Calculated properties

compound, space group, case, theory, result
L12 Ni3Ge, Pm-3m, spin-orbit: if heavy, r2SCAN, "phonon-limited resistivity at 300 K along the most conductive direction (r2SCAN, with any spin-orbit correction) 37.27 μΩ cm; resistivity anisotropy ρ_max/ρ_min (r2SCAN, with any spin-orbit correction) 1.00; ρ_ph(77 K) from Ziman's formula (r2SCAN, with any SOC correction) 5.41 μΩ cm; phonon-limited TCR at 300 K (r2SCAN, including any SOC correction) 0.366 % per K; Drude scattering time τ at 300 K 36.0 fs; r2SCAN plasma frequency 1.91 eV"
titanium gallium boride Ti2GaB2, "P-6m2, No. 187", spin-orbit: if heavy, r2SCAN, "phonon-limited resistivity at 300 K along the most conductive direction (r2SCAN, with any spin-orbit correction) 13.80 μΩ cm; resistivity anisotropy ρ_max/ρ_min (r2SCAN, with any spin-orbit correction) 3.22; ρ_ph(77 K) from Ziman's formula (r2SCAN, with any SOC correction) 1.85 μΩ cm; phonon-limited TCR at 300 K (r2SCAN, including any SOC correction) 0.412 % per K; electron Drude lifetime τ_D at T = 300 K from r2SCAN, with spin–orbit correction if any 17.7 fs; plasma frequency (r2SCAN, with any SOC correction) 3.92 eV"
intermetallic Ca3MgAg3, "Cmcm, No. 63", spin-orbit: if heavy, r2SCAN, "phonon-limited resistivity at 300 K along the most conductive direction (r2SCAN, with any spin-orbit correction) 11.94 μΩ cm; resistivity anisotropy ρ_max/ρ_min (r2SCAN, with any spin-orbit correction) 2.36; ρ_ph(77 K) from Ziman's formula (r2SCAN, with any SOC correction) 3.05 μΩ cm; phonon-limited TCR at 300 K (r2SCAN, including any SOC correction) 0.350 % per K; electron Drude lifetime τ_D at T = 300 K from r2SCAN, with spin–orbit correction if any 16.4 fs; plasma frequency (r2SCAN, with any SOC correction) 4.35 eV"
Mg2Al2B6O, "R-3m, No. 166", spin-orbit: if heavy, r2SCAN, "phonon-limited resistivity at 300 K along the most conductive direction (r2SCAN, with any spin-orbit correction) 2.60 μΩ cm; resistivity anisotropy ρ_max/ρ_min (r2SCAN, with any spin-orbit correction) 148.87; electron-phonon resistivity at 77 K in the Ziman approximation 0.10 μΩ cm; phonon-limited TCR at 300 K (r2SCAN, including any SOC correction) 0.625 % per K; electron Drude lifetime τ_D at T = 300 K from r2SCAN, with spin–orbit correction if any 52.4 fs; plasma frequency (r2SCAN, with any SOC correction) 4.90 eV"
intermetallic NbCuGaAl, "Pmmm, No. 47", spin-orbit: if heavy, r2SCAN, "phonon-limited resistivity at 300 K along the most conductive direction (r2SCAN, with any spin-orbit correction) 7.61 μΩ cm; resistivity anisotropy ρ_max/ρ_min (r2SCAN, with any spin-orbit correction) 1.08; ρ_ph(77 K) from Ziman's formula (r2SCAN, with any SOC correction) 0.95 μΩ cm; phonon-limited TCR at 300 K (r2SCAN, including any SOC correction) 0.381 % per K; electron Drude lifetime τ_D at T = 300 K from r2SCAN, with spin–orbit correction if any 26.3 fs; plasma frequency (r2SCAN, with any SOC correction) 4.84 eV"
ZrTiB4, P6/mmm, spin-orbit: if heavy, r2SCAN, "phonon-limited resistivity at 300 K along the most conductive direction (r2SCAN, with any spin-orbit correction) 5.27 μΩ cm; resistivity anisotropy ρ_max/ρ_min (r2SCAN, with any spin-orbit correction) 1.46; ρ_ph(77 K) from Ziman's formula (r2SCAN, with any SOC correction) 0.22 μΩ cm; phonon-limited TCR at 300 K (r2SCAN, including any SOC correction) 0.533 % per K; Drude scattering time τ at 300 K 50.3 fs; r2SCAN plasma frequency 4.07 eV"
scandium beryllium silicide ScBeSi, "I4_1md, No. 109", -, r2SCAN, "phonon-limited resistivity at 300 K along the most conductive direction (r2SCAN, with any spin-orbit correction) 15.60 μΩ cm"
YNiC2, Amm2, -, r2SCAN, "phonon-limited resistivity at 300 K along the most conductive direction (r2SCAN, with any spin-orbit correction) 34.49 μΩ cm"
strontium lanthanum selenide SrLaSe2, "P4/mmm, No. 123", spin-orbit: if heavy, r2SCAN, "phonon-limited resistivity at 300 K along the most conductive direction (r2SCAN, with any spin-orbit correction) 20.49 μΩ cm; resistivity anisotropy ρ_max/ρ_min (r2SCAN, with any spin-orbit correction) 1.06; ρ_ph(77 K) from Ziman's formula (r2SCAN, with any SOC correction) 4.03 μΩ cm; phonon-limited TCR at 300 K (r2SCAN, including any SOC correction) 0.349 % per K; electron Drude lifetime τ_D at T = 300 K from r2SCAN, with spin–orbit correction if any 14.2 fs; plasma frequency (r2SCAN, with any SOC correction) 4.02 eV"
intermetallic Rh3Zn2Al, "P-3m1, No. 164", spin-orbit: if heavy, r2SCAN, "phonon-limited resistivity at 300 K along the most conductive direction (r2SCAN, with any spin-orbit correction) 3.55 μΩ cm; resistivity anisotropy ρ_max/ρ_min (r2SCAN, with any spin-orbit correction) 1.10; electron-phonon resistivity at 77 K in the Ziman approximation 0.55 μΩ cm; phonon-limited TCR at 300 K (r2SCAN, including any SOC correction) 0.366 % per K; electron Drude lifetime τ_D at T = 300 K from r2SCAN, with spin–orbit correction if any 32.2 fs; plasma frequency (r2SCAN, with any SOC correction) 6.44 eV"
magnesium indium nitride Mg6In2N, "P4/mmm, No. 123", -, r2SCAN, "phonon-limited resistivity at 300 K along the most conductive direction (r2SCAN, with any spin-orbit correction) 11.61 μΩ cm"
V3SiC2, "P6_3/mmc, No. 194", -, r2SCAN, "phonon-limited resistivity at 300 K along the most conductive direction (r2SCAN, with any spin-orbit correction) 31.05 μΩ cm"
scandium titanium nitride ScTi2N3, "P-3m1, No. 164", spin-orbit: if heavy, r2SCAN, "phonon-limited resistivity at 300 K along the most conductive direction (r2SCAN, with any spin-orbit correction) 24.11 μΩ cm; resistivity anisotropy ρ_max/ρ_min (r2SCAN, with any spin-orbit correction) 1.55; ρ_ph(77 K) from Ziman's formula (r2SCAN, with any SOC correction) 2.06 μΩ cm; phonon-limited TCR at 300 K (r2SCAN, including any SOC correction) 0.448 % per K; Drude scattering time τ at 300 K 6.8 fs; r2SCAN plasma frequency 5.12 eV"
Pd7Zn3, P4/mmm, spin-orbit: if heavy, r2SCAN, "phonon-limited resistivity at 300 K along the most conductive direction (r2SCAN, with any spin-orbit correction) 3.12 μΩ cm; resistivity anisotropy ρ_max/ρ_min (r2SCAN, with any spin-orbit correction) 1.52; ρ_ph(77 K) from Ziman's formula (r2SCAN, with any SOC correction) 0.61 μΩ cm; phonon-limited TCR at 300 K (r2SCAN, including any SOC correction) 0.354 % per K; electron Drude lifetime τ_D at T = 300 K from r2SCAN, with spin–orbit correction if any 37.1 fs; plasma frequency (r2SCAN, with any SOC correction) 6.12 eV"
Mg3B5C, "Cmmm, No. 65", -, r2SCAN, "phonon-limited resistivity at 300 K along the most conductive direction (r2SCAN, with any spin-orbit correction) 5.09 μΩ cm"
Sc3TcC4, Immm, spin-orbit: if heavy, r2SCAN, "phonon-limited resistivity at 300 K along the most conductive direction (r2SCAN, with any spin-orbit correction) 24.89 μΩ cm; resistivity anisotropy ρ_max/ρ_min (r2SCAN, with any spin-orbit correction) 3.36; ρ_ph(77 K) from Ziman's formula (r2SCAN, with any SOC correction) 2.11 μΩ cm; temperature coefficient of the phonon-limited resistivity at 300 K 0.515 % per K; electron Drude lifetime τ_D at T = 300 K from r2SCAN, with spin–orbit correction if any 15.8 fs; plasma frequency (r2SCAN, with any SOC correction) 2.61 eV"
cobalt gallium arsenide CoGaAs, "F-43m, No. 216", spin-orbit: if heavy, r2SCAN, "phonon-limited resistivity at 300 K along the most conductive direction (r2SCAN, with any spin-orbit correction) 26.88 μΩ cm; resistivity anisotropy ρ_max/ρ_min (r2SCAN, with any spin-orbit correction) 1.00; ρ_ph(77 K) from Ziman's formula (r2SCAN, with any SOC correction) 4.61 μΩ cm; phonon-limited TCR at 300 K (r2SCAN, including any SOC correction) 0.357 % per K; electron Drude lifetime τ_D at T = 300 K from r2SCAN, with spin–orbit correction if any 7.0 fs; plasma frequency (r2SCAN, with any SOC correction) 5.10 eV"
L12 PdCu3, Pm-3m, spin-orbit: if heavy, r2SCAN, "phonon-limited resistivity at 300 K along the most conductive direction (r2SCAN, with any spin-orbit correction) 2.75 μΩ cm; resistivity anisotropy ρ_max/ρ_min (r2SCAN, with any spin-orbit correction) 1.00; ρ_ph(77 K) from Ziman's formula (r2SCAN, with any SOC correction) 0.41 μΩ cm; phonon-limited TCR at 300 K (r2SCAN, including any SOC correction) 0.364 % per K; electron Drude lifetime τ_D at T = 300 K from r2SCAN, with spin–orbit correction if any 34.1 fs; plasma frequency (r2SCAN, with any SOC correction) 7.21 eV"
Mg3Rh4Al, Im-3m, spin-orbit: if heavy, r2SCAN, "phonon-limited resistivity at 300 K along the most conductive direction (r2SCAN, with any spin-orbit correction) 4.10 μΩ cm; resistivity anisotropy ρ_max/ρ_min (r2SCAN, with any spin-orbit correction) 1.00; ρ_ph(77 K) from Ziman's formula (r2SCAN, with any SOC correction) 0.61 μΩ cm; phonon-limited TCR at 300 K (r2SCAN, including any SOC correction) 0.369 % per K; electron Drude lifetime τ_D at T = 300 K from r2SCAN, with spin–orbit correction if any 29.9 fs; plasma frequency (r2SCAN, with any SOC correction) 6.32 eV"
Sc4AsSe3, P-3m1, spin-orbit: if heavy, r2SCAN, "phonon-limited resistivity at 300 K along the most conductive direction (r2SCAN, with any spin-orbit correction) 26.76 μΩ cm; resistivity anisotropy ρ_max/ρ_min (r2SCAN, with any spin-orbit correction) 2.64; ρ_ph(77 K) from Ziman's formula (r2SCAN, with any SOC correction) 4.42 μΩ cm; phonon-limited TCR at 300 K (r2SCAN, including any SOC correction) 0.372 % per K; electron Drude lifetime τ_D at T = 300 K from r2SCAN, with spin–orbit correction if any 14.7 fs; plasma frequency (r2SCAN, with any SOC correction) 3.14 eV"
scandium sulfide Sc3S4, "I4/mmm, No. 139", -, r2SCAN, "phonon-limited resistivity at 300 K along the most conductive direction (r2SCAN, with any spin-orbit correction) 24.32 μΩ cm"
CsCl-type CaPd, Pm-3m, spin-orbit: if heavy, r2SCAN, "phonon-limited resistivity at 300 K along the most conductive direction (r2SCAN, with any spin-orbit correction) 7.29 μΩ cm; resistivity anisotropy ρ_max/ρ_min (r2SCAN, with any spin-orbit correction) 1.00; ρ_ph(77 K) from Ziman's formula (r2SCAN, with any SOC correction) 1.54 μΩ cm; phonon-limited TCR at 300 K (r2SCAN, including any SOC correction) 0.345 % per K; Drude scattering time τ at 300 K 29.0 fs; r2SCAN plasma frequency 4.81 eV"
intermetallic Ca4Pd3Ag, "Im-3m, No. 229", spin-orbit: if heavy, r2SCAN, "phonon-limited resistivity at 300 K along the most conductive direction (r2SCAN, with any spin-orbit correction) 8.51 μΩ cm; resistivity anisotropy ρ_max/ρ_min (r2SCAN, with any spin-orbit correction) 1.00; ρ_ph(77 K) from Ziman's formula (r2SCAN, with any SOC correction) 1.84 μΩ cm; phonon-limited TCR at 300 K (r2SCAN, including any SOC correction) 0.344 % per K; Drude scattering time τ at 300 K 25.9 fs; r2SCAN plasma frequency 4.71 eV"
intermetallic Pd2Zn, "I4/mmm, No. 139", spin-orbit: if heavy, r2SCAN, "phonon-limited resistivity at 300 K along the most conductive direction (r2SCAN, with any spin-orbit correction) 2.56 μΩ cm; resistivity anisotropy ρ_max/ρ_min (r2SCAN, with any spin-orbit correction) 1.22; ρ_ph(77 K) from Ziman's formula (r2SCAN, with any SOC correction) 0.47 μΩ cm; phonon-limited TCR at 300 K (r2SCAN, including any SOC correction) 0.355 % per K; electron Drude lifetime τ_D at T = 300 K from r2SCAN, with spin–orbit correction if any 38.8 fs; plasma frequency (r2SCAN, with any SOC correction) 6.80 eV"